## ZnNd2BaO5 (I4/mcm, no. 140)
RPBE results
static k value: 39.2
lab value: static permittivity 22.6 (ceramic, microwave frequency)

## magnesium monoxide
RPBE results
static k value: 12.0
lab value: static permittivity 9.6 (cubic)

## cubic sodium chlorate
r2SCAN0 results
static k value: 4.9
lab value: static permittivity 5.9

## zirconium triselenide (P2_1/m, no. 11)
r2SCAN+D4 results
static k value: 12.2